Simulation summary

Mg2Cd3SeTe4 [R3m] was studied in MACE-MPA-0 (machine-learned potential), where its Voigt–Reuss–Hill shear modulus equals 12.37 GPa, its isotropic Young's modulus in the Voigt–Reuss–Hill (VRH) scheme equals 33.16 GPa, its elastic constant C11 equals 55.03 GPa, its elastic constant C12 equals 26.46 GPa, its elastic constant C13 equals 22.17 GPa and its elastic constant C33 equals 60.92 GPa.

Sc2RuBi [P4/mmm] was studied in DFT (PBEsol), where its Voigt–Reuss–Hill shear modulus equals 20.71 GPa, its isotropic Young's modulus in the Voigt–Reuss–Hill (VRH) scheme equals 57.44 GPa, its elastic constant C11 equals 198.3 GPa, its elastic constant C12 equals 47.32 GPa, its elastic constant C13 equals 55.97 GPa and its elastic constant C33 equals 92.37 GPa.